DFT results

crystal, symmetry, theory, HSE06-D4 adsorption energy of COOH [eV], HSE06-D4 adsorption energy of HCOO [eV], HSE06+D4 adsorption energy difference (COOH minus HCOO) [eV]
CuGeAsTe(001) surface, "C2/m, no. 12", the study of adsorption in HSE06+D4 (starting from r²SCAN's structures), -0.97, -0.88, -0.09